Simulation summary

## GaAl4As5 (I-4, #82), neutral antisite gallium on the aluminum sublattice, 30-atom cell
PBEsol results
mean outward relaxation of the nearest neighbours around the defect: -0.002 Å
max. displacement of host atoms: 0.004 Å

## BSbO4 (I-4, #82), neutral boron vacancy defect, 24-atom cell
r2SCAN results
mean outward relaxation of the nearest neighbours around the defect: 0.269 Å
max. displacement of host atoms: 0.710 Å

## SnGe3S2Se2 (Pm, #6), neutral antisite germanium on the sulfur sublattice (next to 1 Ge and 2 Sn), 32-atom cell
rVV10 results
mean outward relaxation of the nearest neighbours around the defect: 0.117 Å
max. displacement of host atoms: 0.259 Å

## lithium calcium silicate (I-42m, #121), neutral antisite calcium on the lithium sublattice, 32-atom cell
r2SCAN results
mean outward relaxation of the nearest neighbours around the defect: 0.249 Å
max. displacement of host atoms: 0.251 Å

## MgCdZnO3 (P3m1, #156), neutral zinc vacancy defect, 24-atom cell
PBEsol results
mean outward relaxation of the nearest neighbours around the defect: 0.132 Å
max. displacement of host atoms: 0.150 Å

## LaTiGe2 (Cmcm, #63), neutral germanium vacancy defect (5-fold site), 32-atom cell
PBEsol results
mean outward relaxation of the nearest neighbours around the defect: -0.095 Å
max. displacement of host atoms: 0.226 Å

## NiPtF6 (R-3), neutral Ni vacancy, 32-atom cell
LDA results
mean outward relaxation of the nearest neighbours around the defect: 0.061 Å
max. displacement of host atoms: 0.068 Å

## Hg4Te3Se (P-43m, #215), neutral antisite selenium on the tellurium sublattice, 32-atom cell
PBEsol results
mean outward relaxation of the nearest neighbours around the defect: -0.117 Å
max. displacement of host atoms: 0.117 Å

## Ge2Si3 (Imm2, #44), neutral silicon vacancy defect (site 1 of 6), 30-atom cell
PBEsol results
mean outward relaxation of the nearest neighbours around the defect: -0.265 Å
max. displacement of host atoms: 0.339 Å

## TaNbN2 (Cm, #8), neutral niobium vacancy defect (site 1 of 2), 24-atom cell
r2SCAN results
mean outward relaxation of the nearest neighbours around the defect: 0.127 Å
max. displacement of host atoms: 0.155 Å

## Li4PH (C2/c), neutral P vacancy, 24-atom cell
PBEsol results
mean outward relaxation of the nearest neighbours around the defect: 0.018 Å
max. displacement of host atoms: 0.222 Å

## rock-salt niobium(IV) carbide, neutral carbon vacancy defect, 54-atom cell
r2SCAN results
mean outward relaxation of the nearest neighbours around the defect: 0.092 Å
max. displacement of host atoms: 0.092 Å

## andalusite (Al2SiO5), neutral oxygen vacancy defect (site 1 of 4), 32-atom cell
r2SCAN results
remark: doubtful: the result may have an error that comes from the set-up or the analysis
mean outward relaxation of the nearest neighbours around the defect: -0.133 Å

## BaFe2Se3 (Cmcm, #63), neutral barium vacancy defect, 24-atom cell
LDA results
remark: doubtful: the result may have an error that comes from the set-up or the analysis
mean outward relaxation of the nearest neighbours around the defect: 0.021 Å

## NbW2MoSe8 (Pmm2, #25), neutral tungsten vacancy defect (site 1 of 2), 24-atom cell
PBE+D3(BJ) results
mean outward relaxation of the nearest neighbours around the defect: -0.039 Å
max. displacement of host atoms: 0.052 Å

## InGa2N3 (P3m1, #156), neutral antisite gallium on the indium sublattice (site 1 of 2), 36-atom cell
PBEsol results
mean outward relaxation of the nearest neighbours around the defect: -0.158 Å
max. displacement of host atoms: 0.182 Å